DFT results

- Ca4Zn3FeSi8O24 (#1): r2SCAN+U shifted to the HSE06 gap lowest photon energy with direct absorption coefficient α_dir ≥ 1 μm⁻¹ 5.94 eV, calculated absorption onset relative to the band gap 2.45 eV, lowest photon energy with direct absorption coefficient α_dir ≥ 10 μm⁻¹ 6.98 eV, linear absorption coefficient (direct transitions, 589 nm) 0.00 per μm, ideal solar cell efficiency for a 0.5 μm thick absorber with direct absorption only 0.0 %
- C6H6CdN4O4 (#2): r2SCAN+rVV10 shifted to the HSE06 gap lowest photon energy with direct absorption coefficient α_dir ≥ 1 μm⁻¹ 3.63 eV, calculated absorption onset relative to the band gap 0.05 eV, lowest photon energy with direct absorption coefficient α_dir ≥ 10 μm⁻¹ 3.68 eV, linear absorption coefficient (direct transitions, 589 nm) 0.00 per μm, ideal solar cell efficiency for a 0.5 μm thick absorber with direct absorption only 0.8 %
- Na5Pr4Si4O16F (#82): r2SCAN shifted to the HSE06 gap (remark: 4f levels left out) lowest photon energy with direct absorption coefficient α_dir ≥ 1 μm⁻¹ 6.62 eV, calculated absorption onset relative to the band gap 0.38 eV, lowest photon energy with direct absorption coefficient α_dir ≥ 10 μm⁻¹ 7.32 eV, linear absorption coefficient (direct transitions, 589 nm) 0.00 per μm, ideal solar cell efficiency for a 0.5 μm thick absorber with direct absorption only 0.0 %
- C6H14MgN8O14 (#2): r2SCAN+rVV10 shifted to the HSE06 gap lowest photon energy with direct absorption coefficient α_dir ≥ 1 μm⁻¹ 3.46 eV, calculated absorption onset relative to the band gap 0.08 eV, lowest photon energy with direct absorption coefficient α_dir ≥ 10 μm⁻¹ 3.64 eV, linear absorption coefficient (direct transitions, 589 nm) 0.00 per μm, ideal solar cell efficiency for a 0.5 μm thick absorber with direct absorption only 1.4 %
- C11H10BrNO2 (P21): r2SCAN+rVV10 shifted to the HSE06 gap lowest photon energy with direct absorption coefficient α_dir ≥ 1 μm⁻¹ 4.00 eV, calculated absorption onset relative to the band gap 0.09 eV, lowest photon energy with direct absorption coefficient α_dir ≥ 10 μm⁻¹ 4.22 eV, linear absorption coefficient (direct transitions, 589 nm) 0.00 per μm, ideal solar cell efficiency for a 0.5 μm thick absorber with direct absorption only 0.0 %
- ZrAs2O7 (C2/c): r2SCAN shifted to the HSE06 gap lowest photon energy with direct absorption coefficient α_dir ≥ 1 μm⁻¹ 6.36 eV, calculated absorption onset relative to the band gap 0.35 eV, lowest photon energy with direct absorption coefficient α_dir ≥ 10 μm⁻¹ 6.67 eV, linear absorption coefficient (direct transitions, 589 nm) 0.00 per μm, ideal solar cell efficiency for a 0.5 μm thick absorber with direct absorption only 0.0 %
- CsPbLaO3 (P21/m): r2SCAN+rVV10 shifted to the HSE06 gap lowest photon energy with direct absorption coefficient α_dir ≥ 1 μm⁻¹ 3.87 eV, calculated absorption onset relative to the band gap 0.11 eV, lowest photon energy with direct absorption coefficient α_dir ≥ 10 μm⁻¹ 4.36 eV, linear absorption coefficient (direct transitions, 589 nm) 0.00 per μm, ideal solar cell efficiency for a 0.5 μm thick absorber with direct absorption only 0.1 %
- C26H32N8O6S2 (#2): r2SCAN+rVV10 shifted to the HSE06 gap lowest photon energy with direct absorption coefficient α_dir ≥ 1 μm⁻¹ 3.63 eV, calculated absorption onset relative to the band gap 0.01 eV, lowest photon energy with direct absorption coefficient α_dir ≥ 10 μm⁻¹ 4.31 eV, linear absorption coefficient (direct transitions, 589 nm) 0.00 per μm, ideal solar cell efficiency for a 0.5 μm thick absorber with direct absorption only 0.6 %
- GaAl3O6 (#2): r2SCAN shifted to the HSE06 gap lowest photon energy with direct absorption coefficient α_dir ≥ 1 μm⁻¹ 5.99 eV, calculated absorption onset relative to the band gap 0.23 eV, lowest photon energy with direct absorption coefficient α_dir ≥ 10 μm⁻¹ 6.88 eV, linear absorption coefficient (direct transitions, 589 nm) 0.00 per μm, ideal solar cell efficiency for a 0.5 μm thick absorber with direct absorption only 0.0 %
- SrHI2 (#12): r2SCAN+rVV10 shifted to the HSE06 gap lowest photon energy with direct absorption coefficient α_dir ≥ 1 μm⁻¹ 5.39 eV, calculated absorption onset relative to the band gap 0.55 eV, lowest photon energy with direct absorption coefficient α_dir ≥ 10 μm⁻¹ 5.63 eV, linear absorption coefficient (direct transitions, 589 nm) 0.00 per μm, ideal solar cell efficiency for a 0.5 μm thick absorber with direct absorption only 0.0 %
- Li2SrSiSe4 (I-42m): r2SCAN shifted to the HSE06 gap lowest photon energy with direct absorption coefficient α_dir ≥ 1 μm⁻¹ 4.00 eV, calculated absorption onset relative to the band gap 1.16 eV, lowest photon energy with direct absorption coefficient α_dir ≥ 10 μm⁻¹ 4.51 eV, linear absorption coefficient (direct transitions, 589 nm) 0.00 per μm, ideal solar cell efficiency for a 0.5 μm thick absorber with direct absorption only 0.5 %
- calcium gallate (#57): r2SCAN shifted to the HSE06 gap lowest photon energy with direct absorption coefficient α_dir ≥ 1 μm⁻¹ 4.33 eV, calculated absorption onset relative to the band gap 0.06 eV, lowest photon energy with direct absorption coefficient α_dir ≥ 10 μm⁻¹ 5.19 eV, linear absorption coefficient (direct transitions, 589 nm) 0.00 per μm, ideal solar cell efficiency for a 0.5 μm thick absorber with direct absorption only 0.0 %
- C9H18Cl4N3O2P3 (#2): r2SCAN+rVV10 shifted to the HSE06 gap lowest photon energy with direct absorption coefficient α_dir ≥ 1 μm⁻¹ 5.91 eV, calculated absorption onset relative to the band gap 0.05 eV, lowest photon energy with direct absorption coefficient α_dir ≥ 10 μm⁻¹ 7.47 eV, linear absorption coefficient (direct transitions, 589 nm) 0.00 per μm, ideal solar cell efficiency for a 0.5 μm thick absorber with direct absorption only 0.0 %
- SrSi(PO4)2 (C2/m): r2SCAN shifted to the HSE06 gap lowest photon energy with direct absorption coefficient α_dir ≥ 1 μm⁻¹ 8.46 eV, calculated absorption onset relative to the band gap 0.97 eV, lowest photon energy with direct absorption coefficient α_dir ≥ 10 μm⁻¹ 9.35 eV, linear absorption coefficient (direct transitions, 589 nm) 0.00 per μm, ideal solar cell efficiency for a 0.5 μm thick absorber with direct absorption only 0.0 %
- orthorhombic zirconium tungstate phosphate: r2SCAN shifted to the HSE06 gap lowest photon energy with direct absorption coefficient α_dir ≥ 1 μm⁻¹ 5.38 eV, calculated absorption onset relative to the band gap 0.09 eV, lowest photon energy with direct absorption coefficient α_dir ≥ 10 μm⁻¹ 5.84 eV, linear absorption coefficient (direct transitions, 589 nm) 0.00 per μm, ideal solar cell efficiency for a 0.5 μm thick absorber with direct absorption only 0.0 %
- Pr2Ta2O7Cl2 (#12): r2SCAN shifted to the HSE06 gap (remark: 4f levels left out) lowest photon energy with direct absorption coefficient α_dir ≥ 1 μm⁻¹ 4.79 eV, calculated absorption onset relative to the band gap 0.13 eV, lowest photon energy with direct absorption coefficient α_dir ≥ 10 μm⁻¹ 5.53 eV, linear absorption coefficient (direct transitions, 589 nm) 0.00 per μm, ideal solar cell efficiency for a 0.5 μm thick absorber with direct absorption only 0.0 %
- PrYCu2O4 (#164): r2SCAN shifted to the HSE06 gap (remark: 4f levels left out) lowest photon energy with direct absorption coefficient α_dir ≥ 1 μm⁻¹ 3.92 eV, calculated absorption onset relative to the band gap 0.10 eV, lowest photon energy with direct absorption coefficient α_dir ≥ 10 μm⁻¹ 4.00 eV, linear absorption coefficient (direct transitions, 589 nm) 0.00 per μm, ideal solar cell efficiency for a 0.5 μm thick absorber with direct absorption only 0.1 %
- NaHoS2 (#166): r2SCAN shifted to the HSE06 gap (remark: 4f levels left out) lowest photon energy with direct absorption coefficient α_dir ≥ 1 μm⁻¹ 4.14 eV, calculated absorption onset relative to the band gap 0.92 eV, lowest photon energy with direct absorption coefficient α_dir ≥ 10 μm⁻¹ 4.19 eV, linear absorption coefficient (direct transitions, 589 nm) 0.00 per μm, ideal solar cell efficiency for a 0.5 μm thick absorber with direct absorption only 0.0 %
- RbTmSnI6 (#149): r2SCAN+rVV10 shifted to the HSE06 gap (remark: 4f levels left out) lowest photon energy with direct absorption coefficient α_dir ≥ 1 μm⁻¹ 3.58 eV, calculated absorption onset relative to the band gap 0.00 eV, lowest photon energy with direct absorption coefficient α_dir ≥ 10 μm⁻¹ 3.65 eV, linear absorption coefficient (direct transitions, 589 nm) 0.00 per μm, ideal solar cell efficiency for a 0.5 μm thick absorber with direct absorption only 1.0 %
- strontium tellurate (#88): r2SCAN shifted to the HSE06 gap lowest photon energy with direct absorption coefficient α_dir ≥ 1 μm⁻¹ 4.36 eV, calculated absorption onset relative to the band gap 0.02 eV, lowest photon energy with direct absorption coefficient α_dir ≥ 10 μm⁻¹ 4.93 eV, linear absorption coefficient (direct transitions, 589 nm) 0.00 per μm, ideal solar cell efficiency for a 0.5 μm thick absorber with direct absorption only 0.0 %
- K3NaBe2H8 (#164): r2SCAN shifted to the HSE06 gap lowest photon energy with direct absorption coefficient α_dir ≥ 1 μm⁻¹ 6.10 eV, calculated absorption onset relative to the band gap 0.49 eV, lowest photon energy with direct absorption coefficient α_dir ≥ 10 μm⁻¹ 6.43 eV, linear absorption coefficient (direct transitions, 589 nm) 0.00 per μm, ideal solar cell efficiency for a 0.5 μm thick absorber with direct absorption only 0.0 %
- Ti2O(PO4)2·H2O (#4): r2SCAN shifted to the HSE06 gap lowest photon energy with direct absorption coefficient α_dir ≥ 1 μm⁻¹ 4.71 eV, calculated absorption onset relative to the band gap 0.04 eV, lowest photon energy with direct absorption coefficient α_dir ≥ 10 μm⁻¹ 4.87 eV, linear absorption coefficient (direct transitions, 589 nm) 0.00 per μm, ideal solar cell efficiency for a 0.5 μm thick absorber with direct absorption only 0.0 %
- C7H12Li2O11S (#2): r2SCAN+rVV10 shifted to the HSE06 gap lowest photon energy with direct absorption coefficient α_dir ≥ 1 μm⁻¹ 3.77 eV, calculated absorption onset relative to the band gap 0.04 eV, lowest photon energy with direct absorption coefficient α_dir ≥ 10 μm⁻¹ 3.77 eV, linear absorption coefficient (direct transitions, 589 nm) 0.00 per μm, ideal solar cell efficiency for a 0.5 μm thick absorber with direct absorption only 0.3 %
- Mn2FeTaO6 (#146): r2SCAN+U shifted to the HSE06 gap lowest photon energy with direct absorption coefficient α_dir ≥ 1 μm⁻¹ 2.84 eV, calculated absorption onset relative to the band gap 0.01 eV, lowest photon energy with direct absorption coefficient α_dir ≥ 10 μm⁻¹ 2.89 eV, linear absorption coefficient (direct transitions, 589 nm) 0.00 per μm, ideal solar cell efficiency for a 0.5 μm thick absorber with direct absorption only 6.4 %